Relaxed structures from a DFT study of a Ga vacancy near the interface of Al2O3 on In0.5Ga0.5As(110)

They can include metastable forms and reference structures, such as a clean host or a free molecule. Learned potentials proposed many of the starting structures, and made any amorphous part.

A periodic cell (Al120As108Ga59H8In48O180, charge -1), relaxed in HSE06:
523
Lattice="11.849 12.4576 0 -11.849 12.4576 0 0.4713 -0.3127 30.4117" pbc="T T T"
As 1.64 16.589 0.133
As 1.632 4.134 0.153
As -4.499 8.249 0.172
As 1.602 8.238 0.198
As 7.345 8.273 0.178
As 1.604 20.693 0.18
As -10.236 12.45 0.299
As 1.609 12.442 0.324
As -4.061 16.603 0.429
As 7.814 16.599 0.436
Ga 3.075 6.2 0.494
Ga 3.081 18.658 0.474
Ga -2.952 6.45 0.66
Ga -2.923 10.014 0.73
Ga 8.937 10.029 0.727
Ga -2.805 14.363 0.651
Ga 9.07 14.367 0.654
Ga -2.971 18.917 0.659
Ga -9.136 10.305 0.802
Ga 2.709 10.3 0.841
As -4.12 12.274 0.838
As 7.741 12.286 0.834
Ga -9.107 14.559 0.876
Ga 2.746 14.555 0.867
H -3.293 12.292 2.11
H 8.559 12.298 2.112
In 0.202 16.595 2.345
In 0.217 4.138 2.368
In 0.255 20.682 2.432
In -5.8 8.21 2.458
In 0.256 8.23 2.454
In 6.046 8.226 2.467
In -11.695 12.368 2.487
In 0.132 12.368 2.501
In -5.757 16.635 2.499
In 6.099 16.627 2.491
As -1.367 2.041 2.634
As -1.418 6.204 2.561
As 4.42 6.183 2.582
As -7.448 10.262 2.57
As 4.39 10.269 2.619
As -1.385 14.502 2.626
As -7.4 14.578 2.622
As 4.442 14.58 2.625
As 4.421 18.628 2.568
As -1.43 18.664 2.55
As -1.411 22.709 2.644
As -1.424 10.246 2.652
In -6.017 12.4 2.712
In 5.83 12.406 2.696
As 1.682 4.126 4.581
Ga -2.831 6.187 4.633
As -4.238 8.241 4.579
As 1.71 8.234 4.633
As 7.608 8.254 4.585
Ga -8.793 10.308 4.644
As -10.137 12.404 4.607
As 1.688 12.405 4.625
Ga 8.981 14.482 4.647
As -4.224 16.575 4.617
As 1.658 16.58 4.569
As 7.637 16.568 4.613
Ga -2.842 18.646 4.624
Ga 3.098 18.608 4.645
As 1.717 20.682 4.604
Ga 3.107 6.17 4.666
Ga -2.879 10.319 4.677
Ga 3.043 10.321 4.704
Ga 8.975 10.324 4.661
As -4.271 12.408 4.689
As 7.576 12.41 4.673
Ga -8.795 14.515 4.695
Ga -2.874 14.491 4.652
Ga 3.033 14.515 4.695
In 0.065 20.699 6.64
In 0.109 -0.035 6.682
As -1.499 2.028 6.712
In 0.102 4.104 6.675
As -1.493 6.177 6.713
As 4.435 6.188 6.734
In -5.826 8.225 6.673
In 0.079 8.269 6.688
In 6.03 8.262 6.694
As -7.387 10.33 6.654
As -1.521 10.348 6.738
As 4.43 10.339 6.737
In 0.083 12.428 6.705
As -7.405 14.503 6.745
As -1.53 14.483 6.719
In 6.03 16.549 6.703
In -5.802 16.581 6.736
In 0.074 16.551 6.672
As -1.518 18.633 6.699
As 4.425 18.612 6.719
As -1.496 22.807 6.707
In -5.811 12.425 6.82
In 6.013 12.425 6.784
As 4.404 14.492 6.761
Ga -8.839 10.3 8.635
As 1.649 20.695 8.713
As 1.692 4.11 8.767
Ga -2.857 6.157 8.794
Ga 3.039 6.207 8.783
As -4.228 8.229 8.753
As 1.641 8.28 8.786
As 7.615 8.279 8.776
Ga -2.908 10.339 8.812
Ga 8.983 10.35 8.781
Ga 3.018 10.353 8.778
As -10.138 12.423 8.752
As 1.632 12.41 8.809
As 7.609 12.425 8.85
Ga -8.766 14.512 8.822
Ga 2.997 14.492 8.827
Ga 8.996 14.482 8.803
As 7.615 16.545 8.792
As -4.233 16.569 8.813
As 1.613 16.55 8.797
Ga -2.879 18.641 8.79
Ga 3.003 18.603 8.752
As -4.223 12.447 8.9
Ga -2.78 14.528 8.89
As -7.428 10.283 10.617
In 0.138 -0.037 10.849
As 4.438 6.199 10.808
In -5.858 8.19 10.799
In 5.995 8.297 10.85
As 4.398 10.377 10.818
In -0.05 12.565 10.846
As -1.508 18.638 10.845
As 4.387 18.593 10.799
In 0.071 20.704 10.812
As -1.489 22.817 10.831
As -1.475 2.032 10.87
In 0.149 4.086 10.883
As -1.457 6.156 10.854
In 0.016 8.337 10.864
As -1.62 10.4 10.906
In -5.948 12.414 10.885
In 5.988 12.449 10.928
As 4.364 14.494 10.914
As -7.371 14.585 10.896
In -0.032 16.443 10.879
In 6 16.532 10.864
In -5.7 16.656 11.012
As -1.743 14.503 11.087
Ga -8.744 10.278 12.657
Ga 3.053 6.267 12.835
Ga 8.913 10.38 12.845
As 1.779 4.122 12.95
Ga -2.826 6.043 12.912
As -4.261 8.017 12.881
As 1.662 8.334 12.889
As 7.576 8.307 12.933
Ga -3.097 10.159 12.919
Ga 3.022 10.431 12.869
As -10.053 12.394 12.895
As 1.579 12.464 12.936
Ga 8.986 14.455 12.938
Ga 3.017 18.598 12.851
Ga -2.943 18.663 12.889
As 1.708 20.716 12.855
As 7.564 12.45 13.021
Ga -8.677 14.491 12.997
Ga 2.998 14.506 13.015
As -4.08 16.502 13.033
As 7.591 16.498 12.958
As 1.607 16.56 12.973
As -5.08 11.714 13.329
As -6.975 10.43 14.38
As -1.369 2.083 14.934
As 4.29 6.311 14.939
In 0.029 8.401 14.938
As -1.653 10.382 14.856
As 4.473 10.523 14.861
In 11.912 12.392 14.857
In -0.19 12.574 14.891
As 4.372 18.609 14.926
As -1.373 18.768 14.888
As -1.554 22.829 14.862
In 0.197 4.149 15.021
As -1.434 6.203 14.977
In -5.816 8.14 14.966
In 5.899 8.37 14.967
In 5.974 16.536 15.044
In -5.766 16.859 14.979
In 0.179 20.91 14.985
As 4.399 14.484 15.132
In -0.008 16.507 15.077
As -1.784 14.607 15.217
As -7.309 14.7 15.158
In 6.204 12.516 15.319
In -5.167 13.182 15.501
Ga -8.354 10.681 16.503
Ga -3.073 18.774 16.593
Ga 2.571 6.526 16.689
Ga 2.936 10.36 16.734
Ga 2.667 18.928 16.669
As -10.054 12.454 16.814
Ga -2.948 10.322 16.938
Ga 8.925 10.397 16.907
As 1.534 12.426 16.928
As 7.853 16.376 16.93
As 1.883 21.252 16.924
Ga -2.867 6.084 16.982
Ga 2.767 14.534 17.015
Ga -8.979 14.615 17.026
As 7.484 8.339 17.084
As -4.308 8.13 17.153
As 1.303 8.528 17.154
Ga 9.516 14.358 17.206
As -4.35 16.854 17.249
As 1.471 4.313 17.319
As 1.449 16.774 17.272
As 7.812 12.55 17.45
As -3.903 12.558 17.645
Ga -1.838 14.057 17.567
H -7.29 10.833 17.666
H -5.338 17.862 17.818
H 3.883 10.434 18.012
H 7.054 16.467 18.214
O 3.56 6.655 18.329
O -1.535 9.97 18.291
O -1.527 22.439 18.278
O -1.1 2.811 18.426
O 3.485 19.024 18.381
O -0.964 15.313 18.804
O -1.927 5.53 18.851
O -8.431 13.945 18.889
O 3.405 13.894 18.885
O 10.501 12.914 19.028
Al -0.565 4.417 19.053
O -1.127 12.931 19.052
O -6.889 16.512 19.133
O -1.76 17.919 19.127
Al -0.797 11.272 19.201
Al 10.978 11.321 19.212
Al -9.729 12.616 19.222
O 4.849 16.538 19.194
Al -0.34 16.983 19.241
Al 2.165 12.562 19.289
Al 3.78 5.287 19.39
O -6.738 9.019 19.535
Al 3.605 17.706 19.526
Al 3.869 7.848 19.577
Al -4.837 8.433 19.604
Al 7.038 8.449 19.599
O 5.161 9.035 19.584
Al 3.808 20.286 19.557
Al -2.126 9.082 19.729
O -3.808 9.852 19.706
O 8.055 9.867 19.708
O 0.847 11.115 19.721
Al -2.122 21.534 19.7
O 0.809 23.658 19.662
O -3.122 20.094 19.802
Al -0.683 1.802 19.923
O -3.118 7.644 19.871
Al 3.978 15.114 20.012
Al -7.818 15.155 20.003
O -8.632 11.262 20.15
O -5.561 11.552 20.093
O 6.285 11.57 20.078
Al -0.464 14.231 20.108
O 1.118 1.365 20.229
O 2.769 4.089 20.23
Al -2.895 6.008 20.253
Al -6.986 10.605 20.306
O 3.236 11.275 20.292
O 2.651 16.42 20.315
Al -5.596 16.484 20.35
O 0.868 18.249 20.338
Al -2.849 18.484 20.294
O 2.271 20.852 20.332
O 0.71 5.718 20.424
O 2.31 8.355 20.363
Al 4.887 10.611 20.359
O 1.238 13.714 20.414
O -5.884 14.763 20.401
O 5.956 14.754 20.354
Al 6.168 16.477 20.377
O -4.562 5.382 20.53
O 4.54 6.496 20.501
Al 1.881 22.584 20.481
Al 1.933 10.091 20.57
O -4.51 17.853 20.602
O 4.418 18.957 20.568
O -0.901 3.598 20.708
O -0.58 8.527 20.677
O -1.76 10.741 20.75
Al -5.497 13.142 20.737
O -0.578 20.996 20.658
O 10.076 10.736 20.763
Al -3.757 11.183 20.774
Al 8.113 11.195 20.779
Al 6.346 13.146 20.751
Al 0.789 7.398 20.905
Al 0.801 19.881 20.919
O -0.38 16.214 21.014
O -3.765 12.971 21.118
O 8.075 12.978 21.106
O -5.216 7.937 21.37
O 6.696 7.949 21.384
Al 1.646 4.617 21.48
Al 1.439 16.947 21.538
Al 5.949 6.307 21.596
Al 5.867 18.764 21.602
O 10.695 13.648 21.679
O -1.117 13.667 21.729
O 3.64 14.549 21.71
O -8.295 14.596 21.67
Al 1.86 1.784 21.763
O -2.036 5.918 21.862
Al 1.979 14.165 21.936
O -6.438 16.932 21.884
O 5.379 16.934 21.908
Al -0.66 9.939 21.974
O -2.033 18.392 21.952
Al -0.677 22.394 21.967
O -6.875 10.202 22.088
O 5.002 10.19 22.129
O -6.57 12.889 22.064
O 5.349 12.874 22.128
O 1.187 22.437 22.115
Al -1.616 4.19 22.223
O 1.201 9.948 22.168
Al -2.794 13.855 22.237
Al 9.043 13.853 22.229
Al -1.541 16.692 22.309
O -4.089 10.46 22.399
O 7.769 10.481 22.411
O 1.139 3.191 22.502
Al -5.414 9.248 22.534
Al 6.474 9.243 22.555
O -3.005 15.599 22.592
O 8.778 15.582 22.607
O 2.608 5.432 22.713
O 0.569 7.082 22.715
O 1.275 15.52 22.742
O 2.507 17.83 22.727
O 0.549 19.546 22.718
O -10.416 12.954 22.933
Al -1.22 7.142 22.994
Al 11.49 12.869 23.044
Al -7 14.448 22.972
Al 4.876 14.425 23.044
Al -1.224 19.611 23.048
Al -0.322 12.866 23.114
O 1.474 12.874 23.069
O 5.198 6.569 23.163
O -1.418 8.873 23.185
Al -7.071 11.626 23.221
O 5.15 18.998 23.183
O -1.431 21.338 23.188
Al 4.307 5.014 23.298
O -0.807 11.234 23.289
O 11.045 11.236 23.289
Al 4.802 11.608 23.268
Al 4.22 17.448 23.305
O -0.698 4.383 23.705
Al 1.984 9.665 23.732
O -2.886 12.888 23.713
O 8.955 12.89 23.716
Al 1.964 22.125 23.683
O 2.9 8.174 23.825
O -0.639 16.833 23.791
O 2.873 20.629 23.806
Al 1.965 6.617 23.912
Al -3.875 11.377 23.943
O -5.36 14.443 23.87
O 6.484 14.435 23.943
Al 1.935 19.058 23.916
Al 7.976 11.382 23.961
O -7.551 15.875 24.04
O -8.648 10.911 24.105
O -7.734 13.199 24.134
Al -4.191 15.76 24.096
Al 7.657 15.751 24.116
O 4.279 15.863 24.09
O -5.732 8.706 24.157
O 6.15 8.704 24.181
O 3.242 10.871 24.175
O -5.572 11.698 24.178
O 6.284 11.671 24.241
O 4.128 13.168 24.179
Al 0.484 2.984 24.282
O -0.644 1.543 24.359
Al 4.534 7.626 24.398
O -0.638 13.978 24.43
Al 0.53 15.397 24.413
Al 4.498 20.078 24.392
Al -9.479 13.009 24.457
O -1.714 6.701 24.616
Al -1.115 10.031 24.598
Al 2.403 12.972 24.588
O -4.836 17.221 24.63
O 7.041 17.227 24.633
Al -1.12 22.496 24.595
O -1.693 19.165 24.671
O 2.08 2.226 24.932
O 3.589 6.018 24.895
O 0.712 9.688 24.92
O 3.542 18.475 24.901
O 0.709 22.148 24.893
O -2.967 10.274 24.951
O 8.883 10.274 24.964
O 2.107 14.623 25.116
Al -5.807 13.15 25.24
Al -2.329 13.715 25.247
Al 9.54 13.721 25.232
Al -0.603 5.327 25.252
Al 6.046 13.128 25.296
Al -0.579 17.776 25.32
O 0.912 6.393 25.388
O -2.993 15.362 25.351
O 8.869 15.36 25.355
O 0.91 18.856 25.422
Al -8.144 15.232 25.559
Al 3.724 15.245 25.643
O 0.258 3.831 25.84
Al -5.301 8.487 25.874
Al 6.565 8.486 25.9
Al -8.525 11.02 25.95
O -4.104 12.928 25.948
O 0.277 16.277 25.941
Al 3.353 10.961 26.014
O -9.784 12.259 26.019
O 7.755 12.921 25.974
O -4.313 7.008 26.065
Al -2.565 7.019 26.147
O -7.032 8.15 26.105
O 4.833 8.147 26.121
O 2.088 12.186 26.119
O -4.305 19.456 26.088
Al -2.557 19.471 26.19
O -6.916 11.43 26.282
O -6.817 14.245 26.315
Al -4.97 17.75 26.264
Al 6.882 17.754 26.261
O -1.066 10.302 26.371
O 4.944 11.432 26.35
O 5.045 14.236 26.369
O -1.06 22.752 26.367
Al 3.787 5.587 26.619
Al 3.78 18.071 26.629
O 3 3.966 26.723
O -1.642 5.633 26.749
O 2.532 9.65 26.846
Al 0.666 9.937 26.781
Al -2.858 10.08 26.774
Al 9.003 10.08 26.787
O 3.013 16.448 26.792
O -1.645 18.079 26.792
O 2.529 22.16 26.805
Al 0.666 22.392 26.757
O -4.708 9.798 26.891
O 7.159 9.792 26.923
O 10.115 13.85 26.882
O -1.758 13.861 26.901
O 5.383 5.396 27.02
O 5.382 17.87 27
Al 1.194 6.808 27.136
Al 1.329 3.657 27.24
Al -2.846 15.494 27.163
Al 9.003 15.49 27.154
Al 1.195 19.272 27.167
O -2.389 8.355 27.275
Al 1.356 16.108 27.348
O -2.381 20.817 27.304
O 2.914 6.928 27.435
O 2.914 19.419 27.442
Al 3.762 8.522 27.527
O -4.109 16.744 27.472
O 7.738 16.741 27.473
Al 3.747 21.02 27.498
O 0.305 8.259 27.582
O 0.316 20.734 27.591
Al -6.084 10.715 27.66
Al 5.787 10.699 27.71
Al -3.915 12.787 27.715
Al 7.952 12.78 27.735
O 0.959 1.966 27.81
Al -10.077 12.768 27.802
O 0.751 5.258 27.935
Al 1.783 12.741 27.894
O 0.958 14.398 27.876
O 0.513 23.907 27.943
O -2.773 11.447 27.966
O 0.501 11.425 27.985
O 9.101 11.447 27.979
O 0.754 17.736 27.988
Al -6.877 13.646 28.059
Al 4.993 13.635 28.111
Al -0.745 1.841 28.245
O -8.441 12.985 28.225
O -1.429 3.492 28.306
Al -0.982 5.196 28.337
O -5.556 12.316 28.265
O 6.32 12.304 28.313
O 3.421 13.005 28.301
Al -0.754 14.291 28.264
O -3.804 14.433 28.27
O 8.07 14.431 28.278
O -1.434 15.945 28.34
Al -0.98 17.651 28.378
O 4.771 9.534 28.484
O -7.092 9.563 28.461
Al -1.181 8.236 28.616
Al -1.163 20.705 28.636
Al -1.131 11.458 28.789
Al 10.747 11.47 28.786
Al -4.898 15.761 28.839
Al 6.975 15.758 28.852
O -6.416 15.009 28.996
O 5.463 15.003 29.038
O -1.337 6.586 29.339
O -1.336 19.057 29.362
O -1.281 9.791 29.49
O -1.167 13.138 29.509
O 10.71 13.153 29.502
O -1.25 22.266 29.499
H 4.616 5.9 29.748
H 4.624 18.353 29.73
